DFT-r2SCAN gives La2Co (space group #62) a ΔHf of -0.03 eV per atom.